Compound	Space group	System	Functional	Hole mass (harmonic mean over directions) [m_e]	Energy relative to the unstrained cell [meV/atom]	Uniaxial stress, positive in tension [GPa]
ZnGeN2	P21/c	+2% uniaxial strain along [100]	DFT-PBE	0.543	2.646	3.543